Computed values

A 2D sheet of ordered Sb2Se2.5S0.5 was studied in GGA-PBE, where its alloy formation energy referenced to the corresponding Sb2S3 and Sb2Se3 sheets equals -1.692 meV atom⁻¹.

A 2D sheet of S1 Sb2 Se2 was studied in r2SCAN meta-GGA (remark: doubtful: it includes the strain energy of another functional's geometry), where its alloy formation energy referenced to the corresponding Sb2S3 and Sb2Se3 sheets equals -0.179 meV atom⁻¹.